First-principles data

formula; system; theory; remark; initial-state In 1s core-level binding energy shift relative to the In average in the defect-free film [eV]; initial-state contribution to the In 1s binding energy shift, referenced to the same atom with no defect present [eV]
low-density non-crystalline InGaZnO4 (mass density 5.24 g/cm³); "In atom (bonded to 5 O; 3.57 Å from the defect) at an O vacancy with one H 2.4 Å away (charge -1; as H on metal; the missing O was bonded to 1 Ga and 2 Zn; the metals nearest to the vacant site are Zn at 1.5 Å, Ga at 1.6 Å, Zn at 1.6 Å, Zn at 3.5 Å and Ga at 3.6 Å)"; r²SCAN; "not checked against measurements; a learned potential made the glass; metals trap two of the electrons, and in HSE06 such forms are almost never as stable as charge +1; without the cell's charged background, about 0.2 eV higher per unit of positive charge; with the core hole its sign may differ"; -0.65; -0.09